First-principles data

r2SCAN+rVV10 gives NbSeF₉ in R3 a magnetic moment per atom of 0.00 μB per atom.

r²SCAN predicts that intermetallic Ta₂MnFe₃ in P6₃/mmc has a magnetic moment per atom of 0.35 μB per atom.

HSE predicts that calcium niobium oxide (CaNbO₄) in P2₁/c has a magnetic moment per atom of 0.00 μB per atom.

r²SCAN gives terbium osmium silicide (Tb₃OsSi₃) in C2/m (remark: 4f moments left out; the magnetic order is undecided) a magnetic moment per atom of 0.07 μB per atom.

r2SCAN+rVV10 predicts that SnGe7Te8 in R3m has a magnetic moment per atom of 0.00 μB per atom.

r²SCAN predicts that V2Rh5Ge in P4/mmm has a magnetic moment per atom of 0.00 μB per atom.

r²SCAN gives Sc9Al3N2 in P-3m1 (remark: the magnetic order is undecided) a magnetic moment per atom of 0.13 μB per atom.

r²SCAN predicts that hafnium arsenide (Hf₃As₂) in Pnma has a magnetic moment per atom of 0.00 μB per atom.

r²SCAN predicts that CuMg26Se27 in Fm-3m has a magnetic moment per atom of 0.02 μB per atom.

r²SCAN predicts that aluminum silicide (Al₄Si) in I4/m has a magnetic moment per atom of 0.00 μB per atom.

r²SCAN gives hafnium niobium boride (HfNb₂B₄) in Immm a magnetic moment per atom of 0.00 μB per atom.

GGA-PBEsol predicts that ruthenium germanide (Ru₃Ge) in P4/mmm has a magnetic moment per atom of 0.00 μB per atom.

r2SCAN+rVV10 predicts that Ag₂SnTe₂S in Cmc2₁ has a magnetic moment per atom of 0.00 μB per atom.

GGA-PBEsol gives YRh2Ge2 in I4/mmm a magnetic moment per atom of 0.00 μB per atom.

r2SCAN+rVV10 gives niobium molybdenum oxide (Nb₂MoO₆) in P4₂/mnm a magnetic moment per atom of 0.00 μB per atom.

r²SCAN predicts that scandium germanide (Sc₃Ge₇) in Cmmm has a magnetic moment per atom of 0.00 μB per atom.

r²SCAN predicts that Na4F3 in R-3m has a magnetic moment per atom of 0.00 μB per atom.

r²SCAN gives hafnium niobium carbide (HfNb₅C₄) in C2/m a magnetic moment per atom of 0.00 μB per atom.

r²SCAN predicts that HfTiRe in Imma has a magnetic moment per atom of 0.00 μB per atom.

r²SCAN predicts that yttrium iron germanide (YFe₂Ge₂) in I4/mmm has a magnetic moment per atom of 1.06 μB per atom.

r²SCAN gives Ag2CdSiO4 in Pc a magnetic moment per atom of 0.00 μB per atom.

r²SCAN gives terbium iridium germanide (Tb₂Ir₂Ge) in C2/c (remark: 4f moments left out) a magnetic moment per atom of 0.00 μB per atom.

r²SCAN predicts that barium gallium selenide (BaGa₂Se₄) in Cccm has a magnetic moment per atom of 0.00 μB per atom.

r²SCAN gives Cu5Si in P-62m a magnetic moment per atom of 0.00 μB per atom.